Formula	Symmetry	Functional	Remark	Result
Nb8Si	P4/mmm	r2SCAN	-	volume per atom 17.6 A^3/atom
MgTcO3	R-3	r2SCAN	-	maximum atomic magnetic moment μ_max 1.66 μ_B; magnetic polarization J 0.00 T; energetic preference for ferromagnetism over the lowest-lying alternative ordering -115 meV per magnetic atom
K3TlSc2S6	P-3m1	HSE06	-	total magnetic moment per atom 0.00 μB per atom
KCrVOS2	Imma	HSE06	-	calculated energy band gap 1.19 eV
SrInGaO4	P-1	r2SCAN	-	total magnetic moment per atom 0.00 μB per atom
Mo2TcO8	C2/m	r2SCAN+U	-	bulk modulus B 27 GPa
(100) ordered Mg0.75Zn0.25O surface	I4/mmm	r2SCAN	-	valence band maximum below the vacuum level 4.82 eV
Ni2InGaO5	C2/m	r2SCAN+U	-	formation energy per atom -1.66 eV per atom
K2ZnTe2	Ibam	r2SCAN+rVV10	-	shear modulus μ 9 GPa; modulus of elasticity in tension 24 GPa
Ga5Ge2Bi	P2_1/c	r2SCAN	-	density ρ 6.16 g cm⁻³; energy relative to competing phases 53 meV/atom; cohesive energy (E_coh) 2.98 eV per atom; DOS at the Fermi level 0.15 per eV per atom
Ti4Ru3Cu3	P2/m	r2SCAN	-	formation energy per atom -0.40 eV per atom
TiCO3	R-3c	r2SCAN+U+rVV10	-	formation energy per atom -2.04 eV per atom
CaMn3O4	Pmn2_1	r2SCAN	-	energy lowering from the trial's own spin structure to the most stable one found, whether collinear or non-collinear 8.2 meV per magnetic atom; energy gain of noncollinear order at fixed geometry 8.6 meV per magnetic atom; angle between the nearest non-collinear spins 122 °; energy lowering from the most stable collinear to a non-collinear spin structure 8.2 meV per magnetic atom; energy lowering from the most stable planar or collinear to a non-coplanar spin structure 0.0 meV per magnetic atom; stabilisation of the most favourable collinear or non-collinear magnetic structure with respect to FM 168 meV per magnetic atom
ZrMoGa3	Cmme	r2SCAN	-	density ρ 7.88 g cm⁻³; energy relative to competing phases 96 meV/atom; cohesive energy (E_coh) 4.33 eV per atom; DOS at the Fermi level 0.49 per eV per atom
ordered Mg0.6Zn0.4O	Immm	r2SCAN	-	formation energy per atom -2.40 eV per atom
HfSnWSe6	P-31m	r2SCAN+rVV10	-	density ρ 7.09 g cm⁻³; energy relative to competing phases 183 meV/atom; cohesive energy (E_coh) 4.55 eV per atom; DOS at the Fermi level 0.28 per eV per atom
CoZn2Sn	P42/mnm	PBEsol	-	shear modulus μ 50 GPa; modulus of elasticity in tension 129 GPa
TaW4C5	Amm2	r2SCAN	-	total magnetic moment per atom 0.00 μB per atom
Rb3SbTe4	R3c	r2SCAN+rVV10	-	calculated energy band gap 0.77 eV
GaTiSbO6	P-31c	r2SCAN+rVV10	-	formation energy per atom -2.30 eV per atom
ZnTaN2	P6_3mc	r2SCAN	-	density ρ 10.18 g cm⁻³; energy relative to competing phases 198 meV/atom; cohesive energy (E_coh) 5.45 eV per atom; DOS at the Fermi level 0.45 per eV per atom
(11-20) MnFeAl surface	P6_3/mmc	r2SCAN	perhaps lowered by a distortion	surface energy γ 1.92 J m⁻²
Ti2RuCu2	I4/mmm	the RPA on formation and cohesion (on r2SCAN's orbitals)	from hcp Ti	RPA energy of formation ΔEf -0.32 eV per atom
bismuth zinc titanate	P3	r2SCAN+D4	-	formation energy per atom -1.91 eV per atom